Relaxed structures from a DFT study of randomly placed W atoms on Al sites in Al (Fm-3m); 2.9 per 100 lattice sites

They can include metastable forms, forms that only their symmetry keeps from distorting, and reference structures, such as a clean host or a free molecule. Many lattices were held, and may come from another functional. Learned potentials proposed many of the starting structures, and made any amorphous part.

A periodic cell (202 Al and 6 W atoms), relaxed in PBEsol with the lattice free:
208
Lattice="4.0228 -9.9902 10.0101 3.9938 -7.9965 -12.0048 14.0381 5.9975 0.02" pbc="T T T"
Al 7.985 -6.039 -10.058
Al 6.039 -8.047 -10.043
Al 11.939 -6.032 -9.969
Al 14.027 -4.079 -10.015
Al 9.986 -4.04 -10.02
Al 17.948 -4.019 -10.016
Al 15.973 -1.984 -10.016
Al 6.01 -9.985 -8.078
Al 9.99 -9.971 -8.065
Al 18.024 -5.96 -8.084
Al 16.017 -4.052 -8.053
Al 3.968 -8.013 -8.024
Al 8.007 -8.047 -8.019
Al 12.018 -7.998 -8.022
Al 6.031 -6.033 -8.027
Al 9.951 -6.03 -8.014
Al 14.067 -5.997 -8.04
Al 7.993 -3.997 -7.988
Al 12.044 -4.023 -7.991
Al 14.064 -2.014 -7.978
Al 16.036 0.003 -8.02
Al 6.02 -11.955 -6.037
Al 10.002 -11.965 -6.018
Al 8.003 -9.983 -5.966
Al 12.038 -9.985 -6.025
Al 5.985 -7.991 -6.006
Al 10.006 -8.019 -6.016
Al 14.045 -7.974 -6.023
Al 18.035 -7.957 -6.032
Al 3.976 -5.992 -5.951
Al 8.006 -5.977 -5.981
Al 12.021 -6.007 -6.012
Al 16.035 -6.002 -5.966
Al 10.026 -3.997 -5.993
Al 14.071 -3.986 -6
Al 17.991 -3.998 -6.006
Al 7.996 -1.998 -5.975
Al 12.057 -1.979 -5.97
Al 2.032 -4.027 -5.92
Al 5.968 -4 -5.949
Al 16.043 -1.947 -5.945
Al 14.088 0.008 -5.922
Al 10.022 -14.004 -3.977
Al 8.005 -11.991 -3.999
Al 12.026 -11.982 -3.998
Al 16.035 -11.971 -3.984
Al 5.998 -9.975 -4
Al 10.026 -10 -3.986
Al 14.027 -9.986 -4.003
Al 18.034 -9.991 -3.997
Al 3.962 -7.955 -4
Al 8.02 -7.981 -3.982
Al 12.029 -7.992 -4.004
Al 16.035 -7.996 -3.986
Al 20.05 -7.99 -4.005
Al 6.026 -5.97 -3.97
Al 10.044 -5.987 -4.002
Al 14.031 -5.994 -3.979
Al 18.053 -6.004 -3.988
Al 8.009 -3.978 -3.971
Al 12.046 -3.978 -3.999
Al 16.044 -4.02 -3.986
Al 10.007 -1.974 -3.972
Al 14.086 -1.932 -3.984
Al 11.972 0.015 -3.992
W 16.06 0.01 -3.951
Al 14.127 1.976 -3.965
Al 3.964 -3.976 -3.931
Al 5.975 -1.973 -3.908
Al 7.981 0.026 -3.906
Al 12.077 1.967 -2.071
Al 10.036 -16.063 -1.988
Al 16.018 -14.077 -2.006
Al 8.014 -14.005 -2.003
Al 12.037 -13.974 -2.005
Al 6.019 -11.983 -2.001
Al 10.023 -11.987 -1.988
Al 14.058 -12.004 -2.013
Al 18.009 -12.042 -1.986
Al 8.01 -9.997 -1.984
Al 12.038 -9.985 -1.989
Al 16.035 -9.996 -1.979
Al 20.036 -9.986 -1.998
Al 5.993 -7.975 -2.004
Al 10.027 -7.989 -1.999
Al 14.041 -7.994 -1.989
Al 18.044 -7.991 -1.987
Al 3.972 -6.012 -2.029
Al 8.015 -5.976 -1.972
Al 12.036 -5.987 -1.979
Al 16.038 -6 -1.971
Al 2.081 -3.957 -2.018
Al 10.054 -4 -1.986
Al 14.06 -3.962 -2.001
Al 18.019 -3.979 -2.003
Al 5.941 -3.945 -1.987
Al 8.071 -2.014 -1.96
Al 12.075 -1.958 -2.019
W 4.017 -1.934 -1.971
Al 16.029 -1.939 -2.001
Al 14.104 0.047 -2.002
Al 10.011 0.071 -1.985
Al 14.004 3.968 -1.986
Al 6.001 0.012 -1.922
Al 8.035 -16.017 -0.026
Al 10.038 -14.011 -0.009
Al 8.02 -11.993 0.008
Al 12.045 -11.992 0.007
Al 16.038 -12.023 0.025
Al 6.001 -9.979 0.004
Al 10.028 -9.991 0.019
Al 14.046 -10.006 0.023
Al 18.03 -9.989 0.014
Al 3.983 -7.984 -0.007
Al 8.005 -7.988 0.017
Al 12.032 -7.988 0.01
Al 16.048 -7.991 0.037
Al 20.062 -7.986 0.018
Al 5.985 -5.952 0.01
Al 10.022 -5.997 0.024
Al 14.038 -5.986 0.025
Al 18.041 -5.992 0.042
Al 4.03 -3.95 -0.012
Al 7.993 -3.968 0.013
Al 12.068 -3.982 -0.006
Al 16.037 -3.98 0.025
Al 2.041 -2.001 0.019
Al 5.98 -1.955 -0.012
Al 10.089 -1.963 0
Al 14.059 -1.941 0.023
W 3.972 -0.036 -0.019
Al 8.052 0.024 -0.007
Al 12.048 0.063 0.012
Al 5.973 1.907 -0.036
Al 10.022 1.988 -0.005
Al 14.068 2.02 0.036
Al 11.991 3.913 -0.006
Al 13.975 5.936 0.026
Al 16.079 0.067 0.098
Al 5.962 -0.022 1.93
Al 8.023 -14.037 2.018
Al 6.027 -12.003 2.02
Al 10.007 -12.008 2.025
Al 14.044 -12.008 2.031
Al 8.024 -10 2.015
Al 12.024 -10.001 2.009
Al 16.051 -10.01 2.037
Al 6.026 -8.004 2.019
Al 10.009 -7.992 2.016
Al 14.047 -8.001 2.01
Al 4.034 -6.022 2.033
Al 8.001 -5.973 2.011
Al 12.035 -6.006 2.012
Al 10.039 -4.013 2.018
Al 14.053 -4.004 2.025
Al 18.051 -3.999 2.046
Al 2.123 -3.922 1.994
Al 5.985 -3.915 1.977
W 4.048 -1.956 1.998
Al 8.07 -1.969 1.991
Al 12.051 -2.027 1.998
Al 16.05 -1.993 2.048
Al 10.067 0.063 1.988
Al 14.016 0.067 2.008
W 12.03 1.993 1.956
Al 18.066 -8.022 2.05
Al 16.063 -5.998 2.052
Al 12.044 0.054 3.94
Al 8.016 -12.005 4.024
Al 6.05 -9.998 4.036
Al 14.006 -9.983 4.047
Al 4.028 -8.006 4.04
Al 8.033 -7.988 4.026
Al 12.006 -8.015 3.993
Al 16.072 -8.019 4.04
Al 6.015 -5.962 4.006
Al 14.019 -6.025 4.036
Al 8.026 -3.983 4.003
Al 12.045 -4.014 4.023
Al 16.042 -4.007 4.05
Al 4.033 -3.928 3.959
Al 10.072 -1.978 3.983
Al 14.036 -1.974 3.996
Al 16.047 0.058 3.989
Al 10.021 -9.998 4.059
Al 10.045 -6.021 4.052
Al 18.078 -6.013 4.071
Al 6.05 -8.016 6.047
Al 4.021 -6.003 6.017
Al 8.04 -5.994 6.029
Al 16.02 -6.029 6.028
Al 10.055 -4.021 6.04
Al 14.022 -4.025 6.04
Al 12.042 -1.983 6.008
Al 16.033 -1.976 5.995
Al 6.072 -11.928 6.101
Al 8.051 -10 6.071
Al 10.037 -8.026 6.112
Al 13.971 -7.998 6.06
Al 12.015 -6.058 6.083
Al 18.065 -4.004 6.057
Al 4.015 -8.026 8.023
Al 10.061 -6.06 8.045
Al 13.998 -6.068 8.029
Al 16.024 -4.006 8.015
Al 6.03 -10.035 8.078
Al 7.98 -8.008 8.065
W 12.021 -8.018 8.063

A periodic cell (202 Al and 6 W atoms), relaxed in PBEsol with the lattice free:
208
Lattice="4.0445 -8.0206 -11.9945 -12.0045 4.0582 -7.9851 7.9712 12.0132 -4.0257" pbc="T T T"
Al -1.954 4.021 -22.019
Al 0.018 6.027 -22.025
Al -5.963 -1.956 -19.98
Al -3.981 0.052 -20.016
Al -1.942 2.036 -20.017
Al 0.073 4 -20.043
Al -3.965 4.061 -19.98
Al -1.954 6.033 -19.996
Al 2.01 6.042 -20.026
Al 5.975 6.012 -19.987
Al 0.03 8.062 -19.998
Al -5.947 -3.969 -18.008
Al -7.956 -1.965 -17.961
Al -3.931 -1.991 -18.035
Al -1.952 0.034 -18.015
Al 2.005 0.022 -17.962
Al -5.961 0.05 -17.993
Al 0.036 2.02 -18.009
Al 4.003 2.006 -18.021
Al -3.963 2.052 -18.001
Al 2.011 4.034 -17.99
Al 5.982 4.018 -18.013
Al -1.941 4.059 -17.983
Al 3.991 6.029 -17.989
Al -3.983 6.05 -17.97
Al 0.032 6.065 -17.986
Al -1.979 8.047 -18.001
Al 2.042 8.048 -18.044
Al 0.054 10.036 -17.967
Al -1.997 12.036 -17.988
Al -3.932 -4.009 -16.03
Al -0.006 -4.022 -16.031
Al -5.92 -1.965 -15.991
Al -1.993 -1.97 -15.97
Al 2.015 -2.046 -16.044
Al -7.965 0.034 -15.964
Al -3.962 0.025 -16.039
Al 0.014 0.009 -15.981
Al 4.016 0.01 -16.001
Al -5.958 2.025 -15.962
Al -2.002 2.023 -15.972
Al 2.009 2.005 -15.984
Al 6.011 2.01 -16.032
Al -0.002 4.042 -15.95
Al 3.986 4.027 -15.989
Al 8.013 4.007 -16.024
Al 11.988 4.003 -16.024
Al -3.971 4.061 -15.973
Al 5.991 6.021 -15.984
Al -5.959 6.069 -15.955
Al -1.967 6.071 -15.962
Al 1.977 6.058 -15.957
Al 3.957 7.984 -15.968
Al -3.99 8.075 -15.972
Al -1.972 10.04 -16.009
Al 0.051 8.065 -15.948
Al 2.047 10.032 -15.926
Al 0.021 -5.998 -13.993
Al 2.04 -4.023 -14.042
Al 0.01 -1.989 -13.996
Al 4.02 -2.011 -14.015
Al 2.028 -0.019 -14.002
Al 6.026 0.005 -14.008
Al -7.96 2.021 -13.959
Al -0.031 1.987 -13.975
Al 4.014 1.998 -14.003
Al 8.017 1.991 -14.014
Al -5.93 4.042 -13.956
Al -2.024 4.004 -13.95
Al 1.97 3.985 -13.983
Al 6.011 4.008 -14.006
Al 10.016 3.988 -14.012
Al 3.949 6.038 -14.005
Al 8.023 6.017 -14.003
Al -0.002 6.113 -13.967
W 2.018 8 -14.019
Al 6.025 8.048 -14.04
Al -5.969 8.071 -13.96
Al -2.016 8.108 -13.981
Al 0.054 10.01 -13.955
Al 3.944 10.048 -14.029
Al -2.009 12.04 -13.955
Al -1.997 -3.955 -13.946
Al -3.998 -1.957 -13.921
Al -5.946 0.008 -13.92
Al -2.045 -0.003 -13.935
Al -3.988 1.973 -13.943
Al -3.952 6.096 -13.947
Al -3.962 10.056 -13.938
Al 3.99 8.012 -12.064
Al 0.019 12.027 -12.053
Al 2.028 -5.996 -11.983
Al 0.045 -3.978 -11.999
Al 4.034 -4.007 -11.988
Al 2.04 -2.002 -11.988
Al 6.029 -2.008 -12.013
Al -2.052 -1.947 -11.952
W -4.014 0.002 -11.96
Al 0.045 -0.006 -12.011
Al 4.03 0 -11.995
Al -5.946 1.982 -12.002
Al -2.067 1.964 -11.981
Al 2.008 1.994 -12.007
Al 6.017 2.01 -11.989
Al -10.022 2.065 -12.011
Al -7.98 4.04 -11.999
Al 3.97 4.04 -12.012
Al 8.016 3.991 -12.002
Al -0.009 4.06 -12.004
Al 5.988 6.036 -12.028
Al 10.017 6.003 -12.009
Al -5.963 6.084 -11.965
Al -1.996 6.061 -11.954
Al 1.972 6.088 -12.027
Al 7.999 8.032 -12.038
Al -0.038 8.085 -12.035
Al 2.051 9.934 -12.047
Al -6.04 10.056 -11.994
W -1.962 10.097 -12.048
Al -3.977 12.013 -11.994
Al -2.072 14.121 -12.034
Al -8.006 0.029 -11.921
Al -3.993 4.068 -11.945
Al -3.906 8.102 -11.95
Al -0.014 1.982 -10.072
Al -3.892 10.027 -10.05
Al -0.039 10.007 -10.09
Al -1.979 12.063 -10.101
Al 1.941 12.07 -10.069
Al -0.018 14.052 -10.081
Al 2.045 -3.998 -9.98
Al 0.012 -1.958 -10.008
Al 4.01 -1.991 -9.974
Al -2.051 0.028 -10.001
Al 2.003 0.03 -9.961
Al 6.011 -0.014 -9.989
Al -5.957 0.084 -9.958
Al -7.982 2.034 -9.975
Al -4.06 1.97 -9.982
Al 4 2.012 -9.987
Al -2.011 3.931 -9.999
Al -5.988 3.977 -9.972
Al 1.966 4.004 -9.984
Al 5.988 4.016 -10.006
Al -10.015 4.063 -10.014
Al -7.995 6.031 -9.983
Al 3.967 6.018 -10.002
Al 8.005 6 -10.023
Al -3.955 6.073 -9.991
Al -0.026 6.096 -10.04
W -1.979 8.012 -9.981
Al 2.027 8.035 -9.978
Al 5.997 8.015 -10.015
Al -6.024 8.094 -10.031
Al 3.984 10.041 -10.038
Al -3.945 8.065 -8.067
Al -0.052 8.061 -8.057
Al -0.037 12.034 -8.068
Al 3.96 12.078 -8.071
Al -1.996 -1.958 -8.014
Al 2.002 -1.983 -7.958
Al 0.018 0.042 -7.955
Al 4.015 0 -7.955
Al -4.06 0.073 -7.95
Al -1.955 1.978 -7.982
Al 1.965 2.014 -7.965
W -6.06 2.051 -8.002
Al -7.961 4.022 -8.02
Al -4.014 3.963 -8.024
Al -0.031 3.969 -8.014
Al 3.997 3.985 -7.975
Al -1.99 6.04 -8.042
Al 1.944 6.022 -8.004
Al 5.996 6.006 -8.009
Al -5.979 6.125 -8.043
Al 4.01 8.027 -8.01
Al 8.007 7.969 -7.99
Al -1.991 10.016 -8.037
Al 1.977 10.039 -8.034
Al 6.003 10.037 -8.042
Al -6.011 4.016 -6.073
Al -2.004 3.951 -6.053
Al -4.013 6.015 -6.053
Al 3.992 10.058 -6.063
Al 5.983 12.039 -6.062
Al 0.009 -2.045 -5.982
Al 1.973 0.035 -5.999
Al -1.995 0.063 -6.012
Al -4.117 2.034 -6.047
W 0.01 2.017 -6.01
Al 4.059 1.982 -5.996
Al 1.933 3.987 -6.034
Al 3.971 6.01 -6.02
Al -0.045 6.09 -6.04
Al 1.984 8.049 -6.021
Al 6.001 7.989 -5.996
Al 7.977 9.976 -6.011
Al -0.008 0.046 -4.058
Al -1.982 2.023 -4.067
Al -0.019 3.977 -4.076
Al 1.972 1.99 -4.049
Al 3.959 3.973 -4.044
Al 1.946 5.995 -4.04
Al 3.958 8.02 -4.036
Al 5.953 10.006 -4.033
Al -0.017 2.01 -1.973
Al 1.964 3.979 -2.043
Al 3.949 6 -2.04

A periodic cell (202 Al and 6 W atoms), relaxed in PBEsol with the lattice free:
208
Lattice="-0.0137 8.0105 12.0196 -0.0305 -12.0365 8.0269 15.9601 0.0197 -0.0315" pbc="T T T"
Al 0.042 -0.015 0.029
Al 3.967 -0.008 0.038
Al 7.964 -0.01 0.01
Al 11.999 -0.004 -0.012
W 4.039 -1.985 1.922
Al 8.018 -2.006 1.979
Al 12.051 -1.976 2.034
Al 15.929 -1.971 1.986
Al 5.931 -0.027 1.991
Al 10.011 -0.008 2.01
Al 13.993 -0.011 2.008
Al 2.009 -0.128 2.059
Al 15.912 -4.003 3.946
Al 3.887 -3.863 3.934
Al 5.951 -1.996 3.933
Al 5.951 -5.98 3.992
Al 7.948 -3.984 3.982
Al 12.061 -3.956 3.97
W 1.772 -2.028 4.048
Al 9.956 -2.002 4
W 14.077 -1.967 3.998
Al 3.893 -0.153 3.951
Al -0.007 -0.005 4.002
Al 7.949 -0.015 3.972
Al 12.037 -0.037 3.987
Al 2.023 2.002 3.991
Al 5.955 1.991 3.975
Al 9.961 2.005 3.99
Al 13.959 2.078 3.979
Al -0.018 -6.049 5.924
Al 3.931 -6.018 5.934
Al 1.934 -3.991 5.932
Al 13.985 -3.955 5.947
Al 12.035 -1.995 5.931
Al 13.982 -0.023 5.94
Al 1.964 -8.095 5.972
Al 13.974 -8.057 6.026
Al 5.945 -8.044 5.995
Al 9.949 -7.998 6.018
Al 7.944 -5.983 5.992
Al 12.008 -6.005 5.952
Al 5.907 -3.962 5.97
Al 10.002 -4.006 5.953
Al 3.881 -2.024 5.979
Al 7.952 -2.001 6.002
Al 15.931 -1.995 6.003
Al 1.961 -0.064 5.964
Al 5.916 -0.041 5.958
Al 9.989 -0.008 5.968
Al 0.023 2.004 5.956
Al 3.942 2.001 5.97
Al 7.954 1.98 5.989
Al 11.986 1.991 5.971
Al 9.956 4.003 6.005
Al 1.957 -6.003 7.931
Al 11.978 -0.019 7.949
Al 13.972 2.01 7.939
Al 9.959 -10.045 8.013
Al 13.962 -10.011 8.044
Al 0.022 -8.028 8.034
Al 3.925 -7.994 8.012
Al 7.947 -8.015 7.998
Al 11.948 -8.011 8.009
Al 5.93 -6.016 7.963
Al 9.971 -5.984 7.974
Al 13.97 -5.999 7.971
Al 0.003 -4.007 8.013
Al 3.919 -4.017 7.995
Al 7.951 -4.017 7.989
Al 11.984 -3.979 7.966
Al 5.953 -2.01 8.026
Al 9.966 -1.999 7.972
Al 13.947 -2.012 8.048
Al 3.961 -0.028 7.99
Al 7.961 0.007 7.991
Al 15.942 -0.013 7.963
Al 1.969 1.978 8
Al 5.957 2.007 7.981
Al 9.975 1.983 7.998
Al 0.013 3.987 8.003
Al 3.966 3.998 7.974
Al 7.968 3.998 8.023
Al 11.957 3.996 8.005
Al 1.976 -10.058 8.131
Al 5.916 -10.015 8.056
Al 1.98 -2.016 8.058
Al 7.944 -10.025 10.005
Al 11.964 -10.032 10.021
Al 5.925 -7.968 10.024
Al 9.935 -8.03 9.985
Al 13.956 -7.956 10.018
Al 3.908 -5.98 10.043
Al 7.959 -6.021 9.987
Al 11.928 -5.994 9.984
Al 5.937 -4.036 10.008
Al 9.962 -3.977 9.995
Al 13.95 -4.013 10.029
Al 3.956 -2.023 10.031
Al 7.96 -2.001 9.982
Al 11.961 -1.97 10.019
Al 15.922 -1.983 10.037
Al 1.975 0.025 10.023
Al 5.972 0.012 9.998
Al 9.949 0.004 9.991
Al 13.947 0.034 9.956
Al 3.983 2.005 10.015
Al 7.948 2.03 10.024
Al 11.961 1.981 10.008
Al 15.933 2.014 10.028
Al 5.956 4.026 10.027
Al 9.972 3.992 10.025
Al 13.947 3.998 9.979
Al 0.014 6.016 9.999
Al 3.97 6.016 9.964
Al 7.971 6.014 10.019
Al 11.941 6.016 9.991
Al -0.01 -10.021 10.096
Al 3.926 -9.985 10.086
Al 1.968 -7.94 10.065
Al 0.003 -5.991 10.059
Al 1.951 -4.021 10.061
Al 1.988 3.982 10.059
Al 13.956 6.045 11.907
Al 7.944 -8.032 12.015
Al 11.922 -8.006 12.007
Al 0.007 -7.948 12.039
Al 3.911 -7.937 12.022
W 1.94 -5.964 12.019
Al 5.982 -5.991 12.027
Al 9.937 -6.012 11.995
Al 13.898 -5.992 12.025
Al 3.898 -4.018 12.037
Al 7.962 -4.003 11.995
Al 11.947 -3.979 12.024
Al 5.962 -2.007 12.011
Al 9.955 -1.971 12.013
Al 13.947 -1.956 12.048
Al 1.957 -1.937 12.004
Al 3.964 -0.011 12.039
Al 7.936 0.016 11.99
Al 11.983 0.016 12.045
Al 9.983 2.012 12.03
Al 7.948 4.024 12.032
Al 11.999 4.011 12.047
Al 15.934 4.044 12.049
Al 2.038 6.011 12.024
Al 5.94 6.021 12.022
Al 9.98 6.005 12.015
Al -0.004 -4.01 12.064
Al 15.913 0.014 12.062
Al 1.958 2.023 12.104
Al 5.934 2.009 12.061
Al 13.96 1.971 12.06
Al 3.971 4.046 12.059
Al 1.96 -7.974 13.989
Al 5.92 -8.012 13.998
Al 13.952 -7.989 13.999
Al 0.019 -6.015 14.023
Al 3.896 -5.993 13.997
Al 7.945 -6.015 14.03
Al 11.921 -6.025 14.019
Al 1.957 -4.013 14.043
Al 5.916 -4.018 14.021
Al 9.938 -4.008 14.022
Al 13.967 -4.046 14.019
Al 7.95 -2.002 14.019
Al 11.973 -1.963 14.003
Al 9.904 0.014 14
W 13.947 -0.026 13.989
Al 7.948 2.011 14.012
Al 12.022 1.99 14.026
Al 15.903 1.954 14.04
Al 10.009 4.023 14.038
Al 1.996 4.14 14.042
Al 5.916 4.055 14.019
Al 13.964 4.102 14.031
Al -0.008 -1.996 14.072
Al 3.914 -2.049 14.058
Al 2.004 -0.081 14.083
Al 5.935 -0.034 14.054
Al 3.934 1.964 14.061
Al 5.947 -6.025 16.013
Al 9.922 -6.028 16.043
Al 13.927 -6.027 16.025
Al 0.007 -3.997 16.024
Al 3.912 -4.019 16.016
Al 7.952 -4.009 16.044
Al 11.941 -3.992 16.007
Al 5.986 -2.041 16.031
Al 9.962 -1.971 16.01
Al 13.908 -1.978 15.953
Al -0.029 -0.114 15.99
Al 3.929 -0.087 16.044
Al 7.948 0.009 16.036
Al 11.969 -0.005 15.958
Al 13.943 1.894 15.964
Al 1.97 1.978 15.965
Al 9.973 1.99 15.997
Al 1.959 -6.083 16.073
W 1.975 -2.07 16.069
Al 1.962 -4.011 18.033
Al 5.916 -4.026 18.041
Al 9.948 -3.996 18.016
Al 13.949 -3.971 17.98
Al 0 -2.038 18.008
Al 3.919 -2.035 18.026
Al 11.94 -1.977 18.003
Al 7.942 -2.023 18.057
